Computed values

Formula & Case & Method & Remark & Relative contribution of the named vibration to the band [%] \\
\hline
β-Si$_{3}$N$_{4}$(0001) (NH$_{2}$: 6.0 nm⁻², NH: 6.0 nm⁻²) & band of the symmetric Hf-O stretch of O bonded to C and Hf (one mode per cell) at the reacting site after the step N-H* + Hf(OMe)4 → N-Hf(OMe)3* + MeOH, supercell cross-section 1.5 nm² & r2SCAN+rVV10 & the product may have lower forms; less sure, as it couples to atoms that were held & 47 \\
otherwise hydrogen-terminated Si(110) surface & band of the rock of GeH3 bonded to Si (mixed with the motion of the slab's own bonds; 2 modes per cell) at the reacting site after the step GeH4(g) → GeH3* + H* (at two bonded surface atoms (bare Si and bare Si)), supercell cross-section 1.3 nm² & r2SCAN+rVV10 & the product may have lower forms & 65 \\
HfO$_{2}$(-111) (monoclinic, hydroxylated, terminal OH 2.3/nm², bridging OH 2.3/nm²) & band of the bend of OH bonded to Hf (mixed with the bend of OH bonded to two Hf; the lower in wavenumber of 2 such; one mode per cell) at the reacting site after the step O-H* + HfI4 → O-HfI3* + HI, supercell cross-section 1.3 nm² & r2SCAN+rVV10 & the product may have lower forms & 63 \\
amorphous SiO$_{2}$ with 4.1 OH/nm² & band of the skeletal bend at N bonded to two C and Hf (mixed with the skeletal bend at Hf bonded to two N and two O; 2 modes per cell) at the reacting site after the step O-H* + O-Hf(NEtMe)3* → (O)2Hf(NEtMe)2* + HNEtMe (earlier: Hf(NEtMe)4 binds at O-H and loses NEtMe as HNEtMe), supercell cross-section 1.5 nm² & r2SCAN+rVV10 & one small patch, and a learned potential made the glass; the product may have lower forms & 42 \\